GaN, boron–calcium complex (BGa–CaGa), charge 0, spin 1/2, about Cs symmetry, nucleus: Ga with 4 N at 1.88 to 1.96 Å, 1.96 Å from the atom with the most spin, mean of 2 alike / PBEsol on HSE06 geometries (remark: the isotropic part lacks core polarization) / isotropic hyperfine parameter a(⁶⁹Ga): -80.1 MHz / axial hyperfine coupling constant b of ⁶⁹Ga (with A∥ = a + 2b): -1.93 MHz